| Formula | Case | Method | Remark | Result |
|---|---|---|---|---|
| Pt(MeCp)Me3 adsorbed on bare Ge(100), with buckled dimers (p(2×2)) | coverage 0.78 per nm², intact | r2SCAN+rVV10 | partly dissociated, with a bond stretched by over 18%; at best metastable, as a reacted form is lower in r2SCAN+rVV10 | shortest bond from adsorbate Pt to surface Ge 2.62 Å; shortest bond from adsorbate C to surface Ge 2.06 Å; maximum change in Pt–C bond length upon adsorption 1.692 Å; largest change in C-C bond length on adsorption 0.070 Å; maximum change in C–H bond length upon adsorption 0.016 Å |
| hexagonal La2O3 | Ta on the La site | r²SCAN | this charge state isn't settled | Bader charge of the Ta atom in charge state -2 1.25 e |